Calculated properties

DFT (r2SCAN) run on BaGeO6S (Cmcm) finished: net magnetization = 0.00 μ_B/atom
DFT (r2SCAN) run on C4Mo3Ti (R-3m) finished: net magnetization = 0.00 μ_B/atom
r2SCAN+U+rVV10 run on CoSnWO6 (P-421m) finished: volume = 11.3 Å³ per atom
DFT (r2SCAN) run on Al3O6Y (C2/c), non-spin-polarized finished: density ρ = 4.14 g cm⁻³, atomisation energy per atom = 6.64 eV atom⁻¹